Simulation summary

Within optB88-vdW on rev-vdW-DF2 geometries, an ordered monolayer of the phosphonic acid C10H6F17O3P (R-PO(OH)2 → RPO3H* + ½ H2, R = 1H,1H,2H,2H-perfluorodecyl) on clean Re(0001) (3.05 molecules per square nanometre, with 1 in the computational cell) (remark: not checked against measurements) is found to have a reaction energy per molecule relative to the uncoated surface and gas-phase molecules (negative = favorable) of -3.32 eV.

A Zn atom (neighbours O at 1.91, 1.95 and 2.09 Å; H at 1.68 Å; nearest metal In at 3.03 Å; 1.68 Å from the defect) at an O vacancy holding one H (charge 0; as H on metal; the missing O was bonded to 1 In, 1 Ga and 2 Zn; nearest metals Zn at 1.8 Å, Ga at 1.9 Å, Zn at 2.1 Å, In at 2.6 Å and Zn at 3.3 Å) in non-crystalline In–Ga–Zn oxide with [In]:[Ga]:[Zn] = 4:2:3 was studied in LAK on r2SCAN geometries (remark: not checked against measurements; a learned potential made the glass; it may ionize in a larger cell; the isotropic part lacks core polarization; this form is never the stable one in HSE06), where its isotropic ⁶⁷Zn hyperfine coupling constant equals 7.3 MHz, its ⁶⁷Zn hyperfine coupling Axx (smallest-magnitude principal value) equals 5.1 MHz, its ⁶⁷Zn HFC tensor principal value of intermediate magnitude equals 6.1 MHz and its zinc-67 principal hyperfine parameter A of largest magnitude equals 10.8 MHz.

a single Ag adatom at an A step (with a square microfacet) of Hf(0001) was studied in r2SCAN+rVV10 (remark: this method missed its lab check on barriers; the slab's magnetism may be an artefact), where its hop barrier on the terrace at the top of the step equals 0.131 eV, its step-edge diffusion barrier (hopping along the step's foot) equals 0.311 eV, its hopping barrier for interlayer transport down the step, measured from the upper-edge site equals 0.564 eV, its step-edge (Ehrlich–Schwoebel) barrier for interlayer hopping, descent saddle minus terrace saddle equals 0.538 eV, its step-descent barrier by exchange, from the upper step edge equals 1.127 eV and its Ehrlich-Schwoebel (ES) barrier, exchange mechanism, as descent saddle minus terrace saddle equals 1.101 eV.

Within HSE06, Ni on Al's site in rhombohedral LaAlO3 (R-3c) (net spin 1 μB at charge 0 and 2 μB at charge -1) is found to have an acceptor level (0/1−) above Ev of 1.53 eV and an acceptor level (0/1−) below Ec of 3.93 eV.

Within HISS, Tc on Si's site in diamond cubic Si (Fd-3m) (net spin 2 μB at charge +1 and 1 μB at charge 0) is found to have a generalized coordinate change ΔQ, charge states +1/0 of 0.73 amu^½ Å and a largest atom displacement on changing charge state, +1/0 of 0.05 Å.

N on O's site next to Zn on Al's site in alpha-Al2O3 (R-3c) (charge -1, spin 1/2, about C1 symmetry, nucleus: Zn with 5 O at 1.94 to 2.19 Å and 1 N at 2.20 Å, part of the defect, 2.2 Å from the atom with the most spin) was studied in PBEsol on HSE06 geometries (remark: the isotropic part lacks core polarization), where its isotropic part of the zinc-67 hyperfine coupling equals 4.80 MHz and its ⁶⁷Zn dipolar hyperfine coupling T (A∥ = a_iso + 2T) equals 7.84 MHz.

Within rev-vdW-DF2, Rh in place of one Ta atom 3.3 Å below the Si-terminated TaSi2(10-12) surface is found to have a Rh z-coordinate relative to the top atoms of the clean slab (positive towards vacuum) of -3.49 Å, a deviation of the rhodium atom from the regular lattice position of 0.21 Å, a d_min(Rh–Si) of 2.48 Å, a d_min(Rh–Ta) of 3.10 Å, a Bader effective charge of Rh of -0.77 e and a largest atomic displacement in the host lattice of 0.30 Å.

Within transition-state theory on ωB97M-V//r2SCAN+rVV10 with a CCSD(T) cluster correction, the reaction O-V(NMe2)3* + H2O + H2O → O-V(NMe2)2(OH)* + HNMe2 + H2O (co-reactant's ligand exchange; following O-H* + V(NMe2)4 → O-V(NMe2)3* + HNMe2; the grafted V is bonded to one O of the surface) on α-cristobalite SiO2(101) with 4.9 Q3 silanols (single Si-OH) per nm² (cell cross-section 1.63 nm² parallel to the surface) (remark: r2SCAN+rVV10 missed its lab check on barriers; the products lie above the transition state; the reference surface isn't in its lowest form; the reference surface relaxed to a lower form) is found to have a log₁₀ of the first-order rate constant for reaction from the adsorbed state, in s⁻¹, at 100 °C of 5.5, a log₁₀ of the first-order rate constant for reaction from the adsorbed state, in s⁻¹, at 200 °C of 6.3, a log₁₀ of the first-order rate constant for reaction from the adsorbed state, in s⁻¹, at 300 °C of 6.9 and a log₁₀ of the first-order rate constant for reaction from the adsorbed state, in s⁻¹, at 400 °C of 7.2.

An Al-for-Si substitution paired with a H interstitial in tetragonal HfSiO4 (I4_1/amd) (charge -1, spin 1/2, about C1 symmetry, nucleus: Hf with 8 O at 2.11 to 2.27 Å, 4.17 Å from the atom with the most spin) was studied in PBEsol on HSE06 geometries (remark: this charge is never the stable one; the isotropic part lacks core polarization), where its isotropic hyperfine coupling constant of ¹⁷⁷Hf equals 14.1 MHz and its axial part (A∥ − A_iso)/2 of the ¹⁷⁷Hf hyperfine tensor equals 1.02 MHz.

Within r2SCAN, a Zn atom (bonded to 4 O; 3.79 Å from the defect) at interstitial H (charge -1; as H on metal; nearest metals In at 1.8 Å, In at 2.1 Å, In at 2.4 Å, Zn at 3.0 Å and Zn at 3.1 Å) in amorphous In-Zn oxide (In:Zn = 2:1) (remark: not checked against measurements; a learned potential made the glass; usually not the lowest form at this charge; without the cell's charged background, about 0.2 eV higher per unit of positive charge; with the core hole its sign may differ) is found to have a Zn 1s binding energy shift without final-state effects, relative to the Zn average in the defect-free film of -0.10 eV and an initial-state Zn 1s core-level binding energy shift relative to the same atom in the defect-free structure of -0.07 eV.

Within r2SCAN on HSE06 geometries, a S-for-O substitution paired with a Sn-for-Hf substitution in monoclinic HfO2 (charge -1, spin 1/2, on the O site with 3 Hf at a mean 2.08 Å, about C1 symmetry, nucleus: O with 3 Hf at 2.07 to 2.12 Å, 5.01 Å from the atom with the most spin) (remark: this charge is never the stable one; in a test radical the isotropic part was over 25% off the all-electron value) is found to have an isotropic hyperfine parameter a for ¹⁷O of -12.7 MHz and a ¹⁷O dipolar hyperfine coupling T (A∥ = a_iso + 2T) of -3.80 MHz.

Within r2SCAN, a C-for-As substitution paired with a Te-for-As substitution in zinc-blende GaAs (charge 0, Cs symmetry, local vibrational mode: the 2nd highest of 3) is found to have a proportion of the vibrational mode's kinetic energy localised on the carbon of the defect of 0.94, a kinetic energy fraction of the mode localized on the larger contributor of the 2 Ga neighbors at 2.06 Å from the defect C of 0.03, a fraction of the mode's kinetic energy on a Ga atom 2.06 Å from the defect's C atom (smaller fraction of 2 such atoms) of 0.03 and a vibration angle of the defect's C atom from a ⟨110⟩ direction of 1 degrees.

An O atom (bonded to 4 In; 3.40 Å from the defect) at an O vacancy holding two H (charge 0; as two H on metals; the missing O was bonded to 1 In, 1 Ga and 1 Zn; nearest metals Ga at 1.7 Å, Zn at 2.1 Å, In at 2.2 Å, Zn at 3.4 Å and Ga at 3.5 Å) in non-crystalline In–Ga–Zn oxide with [In]:[Ga]:[Zn] = 2:1:2 was studied in r2SCAN (remark: not checked against measurements; a learned potential made the glass; with the core hole its sign may differ), where its O 1s binding energy shift without final-state effects, relative to the O average in the defect-free film equals -0.05 eV and its initial-state O 1s core-level binding energy shift relative to the same atom in the defect-free structure equals 0.10 eV.

An O atom (bonded to C and Hf; accepting an H bond from N; one of 4 alike) of intact adsorbed Hf(OMe)4 on TiN(111), with a full layer of NH in the places of the next N (coverage 1.08 per nm²) was studied in r2SCAN on r2SCAN+rVV10 geometries (remark: an idealized termination; the hole is probably overscreened in this small cell), where its Q_Bader of O (final state, incl. core-hole charge) equals -0.71 e and its increase in the adsorbate's Bader electron population with the core hole (an overestimate of the charge transfer) equals 0.32.

An O atom (bonded to 2 In and 1 Ga; 2.94 Å from the defect) at an O vacancy holding one H (charge +1; as H on metal; the missing O was bonded to 4 In; nearest metals In at 2.1 Å, In at 2.1 Å, In at 2.4 Å, In at 2.5 Å and Ga at 3.4 Å) in amorphous InGaO_x (In/Ga = 2/1) was studied in r2SCAN (remark: not checked against measurements; a learned potential made the glass; without the cell's charged background, about 0.2 eV higher per unit of positive charge; with the core hole its sign may differ), where its O 1s binding energy shift without final-state effects, relative to the O average in the defect-free film equals -0.31 eV and its initial-state O 1s core-level binding energy shift relative to the same atom in the defect-free structure equals 0.05 eV.

Within rev-vdW-DF2, chd adsorbed on Ru(0001) precovered with 1.3 cod per nm² (1.59 nm² cell, chd: 1,3-cyclohexadiene, cod: 1,5-cyclooctadiene) (remark: an adsorbed state may be short-lived) is found to have a Bader net charge Q_ads of -0.43 e, a ΔΦ_ads of -0.32 eV and a largest harmonic frequency of the adsorbed species of 3034 cm-1.

Within B3LYP-D4/C-PCM, TS2 for aqueous Si–O hydrolysis of Si(OSiH3)F2-OSiH3 (SiO2 cluster model) by H2O (4 further explicit waters, in pure water, associative path; at this point: H transfer) is found to have a r(Si–O_leaving) of 1.658 Å and an absolute value of the imaginary frequency of 473 cm-1.

a complex of one nitrogen vacancy and 2 hydrogen atoms near the interface of SiO2 on the polar surfaces of GaN (1.3 Å deep in GaN, interface 1, Ga-face (0001) GaN/SiO2) was studied in HISS (remark: one site in one model; the defect moves or rebonds away from this site; includes a wider rearrangement of the stack; not checked against measurements), where its binding energy of 2 H relative to free atoms (positive = bound), in charge state 0 before and after equals 4.30 eV, its binding energy of 2 H relative to free atoms (positive = bound), in charge state -1 before and after equals 5.04 eV and its binding energy relative to 2 atomic H (positive if bound), EF = E_VBM + Eg of GaN equals 5.04 eV.

An In atom (bonded to 5 O at 2.07 to 2.44 Å; 5.2 Å from the defect's centre; 0.6 Å into the amorphous Al2O3 from the interface) at an O vacancy with added H (charge +3; 0.9 Å into the amorphous In3GaZn2O8 from the interface) in a stack of a-Al2O3/a-In3GaZn2O8 stack was studied in r2SCAN ΔSCF on HSE06 geometries (remark: atoms' shifts narrowly missed their lab check; one small model of the interface; includes a wider rearrangement of the stack; atoms move off their sites; the passivant doesn't stay bonded at the defect), where its In 3d binding energy shift with respect to the same atom without the defect equals 0.99 eV.

A Ni interstitial in zinc-blende InP (most stable configuration on the diffusion path) was studied in PBEsol (remark: the same calculation in r2SCAN missed its lab check), where its P_min (q = 0), lowest principal value of the elastic dipole tensor Pij (P > 0 for expansion) equals 0.0 eV, its intermediate eigenvalue of the elastic dipole tensor in charge state 0 (positive for lattice expansion) equals 0.0 eV and its largest principal value of the elastic dipole tensor in charge state 0 (positive for lattice expansion) equals 4.5 eV.

An Au-for-Si substitution in 4H-SiC (4H polytype, charge -1, spin 1, on the hexagonal site of Si, about Cs symmetry, nucleus: Si with 4 C at 1.82 to 1.89 Å, 3.16 Å from the atom with the most spin) was studied in HSE06 (remark: the ground state is unsure; the isotropic part lacks core polarization), where its ²⁹Si Fermi contact term equals 7.67 MHz and its anisotropic ²⁹Si hyperfine constant b (A∥ = a + 2b) equals 0.23 MHz.

Within r2SCAN+rVV10//rev-vdW-DF2, OH on the hfac-covered Ir(211) surface (1.6 hfac nm⁻²) (1.82 nm² cell, hfac: hexafluoroacetylacetonate) (remark: the same calculation in rev-vdW-DF2 missed its lab check on clean surfaces) is found to have a ΔEf [H2O(g)/H2(g) reference] of -0.77 eV.

an isolated Mn adatom on Cu(110) under 1.5% biaxial tensile strain was studied in r2SCAN+rVV10 (remark: not checked against measurements), where its minimum activation energy for surface diffusion by hopping equals 0.128 eV, its hopping barrier in the direction with the second-lowest diffusion barrier equals 1.088 eV and its surface exchange barrier equals 0.255 eV.

the reaction SiH3CH3* → SiH2CH3* + H* on Si-terminated tetragonal MoSi2(112) precovered with 8.1 Cl per nm² (1.24 nm² cell) was studied in RPBE//rev-vdW-DF2 (remark: the layer has a lower arrangement that the search missed; the surface itself rearranges; the layer rearranges into a higher form than its reference, and a lower one may exist; may include a further rebuilding of the surface; it binds differently on the clean surface), where its coverage-induced shift of the transition-state energy from its clean-surface value, both relative to the gas phase equals 2.04 eV.

Within r2SCAN on r2SCAN+rVV10 geometries, an F atom (in F4Mo; bonded to Mo, and to Ga of the surface; F-Mo 1.99 Å, F-surface Ga 1.94 Å) of reacted MoF6 (split into F4Mo (on Ga and O) and 2 × F (on Ga)) on adsorbate-free β-Ga2O3(010) (surface coverage 0.73 nm⁻²) (remark: the surface is metastable, as it has a lower form; other products may be lower; less sure, as electrons probably drifted into a level that the hole pulls down) is found to have a Q_Bader of F (final state, incl. core-hole charge) of -0.01 e and an increase in the adsorbate's Bader electron population with the core hole (an overestimate of the charge transfer) of 0.35.

Within rev-vdW-DF2, an ordered monolayer of the phosphonic acid C12H27O3P (R-PO(OH)2 → RPO3* + H2, R = dodecyl) on clean Al(111) (4.15 molecules per square nanometre, with 2 in the computational cell) (remark: this kind of calculation missed its lab check; such tilts were far too large) is found to have a mean tilt angle θ of the tails relative to the surface normal of 43 degrees.

Cd on Te's site in zinc-blende CdTe (F-43m) (charge +2, atom: Te with 4 Cd at 2.77 to 2.88 Å, 4.7 Å from the defect) was studied in PBEsol ΔSCF on r2SCAN geometries (remark: such values missed their lab check, which had only other elements), where its ΔBE(Te 3d) vs. defect-free bulk equals 0.53 eV.

interstitial C at the asymmetric 35.4° grain boundary (1 -4 1)/(-11 -4 5) (Σ27) in bcc W (site ranked 26 of 77 from the most stable by a learned potential, 0.78 solute atoms per nm²) was studied in r2SCAN (remark: not checked against measurements), where its energy of segregation from the most favorable bulk W site (negative for exothermic segregation) equals -1.78 eV.

An O atom (bonded to 3 In at 2.03 to 2.07 Å) in non-crystalline In–Ga–Zn oxide with [In]:[Ga]:[Zn] = 3:2:1 (undefected host, quenched structure no. 4) was studied in r2SCAN with semicore states (remark: such values missed their lab check; a learned potential made the glass), where its ¹⁷O NMR quadrupolar coupling parameter C_Q equals 5.51 MHz.

Within r2SCAN+rVV10 with HSE06 band edges, an As-for-S substitution in triclinic Ge4SeS3 (P-1) (ordered alloy, 2i site, 3 Ge neighbors at 2.44 Å on average, most favorable growth conditions for the defect, Δμ_As = -0.16 eV, Δμ_S = -0.6 eV relative to the elements) (remark: the defect may not keep this charge in a larger cell; not checked against measurements) is found to have a formation energy E_f of the defect with charge +3 for a Fermi level at the top of the valence band of 1.67 eV and a formation energy E_f of the defect with charge +2 for a Fermi level at the top of the valence band of 1.35 eV.

Within transition-state theory on r2SCAN+rVV10, the reaction Si-Si + NH3 → Si-NH2 + H-Si of one molecule with one Si-Si bond in amorphous SiO_x network with stoichiometry x = 1.75 (represented by Si40O70) (one 2.3-Å bond chosen because its product lies low, the Si under attack bonded to 3 O and 1 Si, the departing Si to 3 O and 1 Si at 110°, 110° and 111° to that bond) (remark: not checked against measurements; the glass is a bond-switching model; other bonds change too; no tunnelling or back reaction) is found to have a log10 of the frequency factor in s⁻¹ at 900 °C, zero-point term included of 13.6.

Within HSE06 on r2SCAN geometries, an In atom (bonded to 5 O; 3.43 Å from the defect) at an O vacancy holding two H (charge 0; as two H on metals; the missing O was bonded to 2 Ga and 1 Zn; nearest metals Ga at 1.6 Å, Ga at 2.1 Å, Zn at 2.1 Å, Ga at 3.2 Å and In at 3.5 Å) in non-crystalline In–Ga–Zn oxide with [In]:[Ga]:[Zn] = 10:1:1 (remark: such values missed their lab check, which had only other elements; a learned potential made the glass; includes a lasting rearrangement of the glass) is found to have a ¹¹⁵In quadrupolar coupling constant C_Q of 331 MHz.